## HfZr2S5Te in P1, #1, P1 configuration, 56% heteroatomic pairs
HSE06+D3 results
energy relative to the P1 order with 67% unlike pairs: 0.012 meV/atom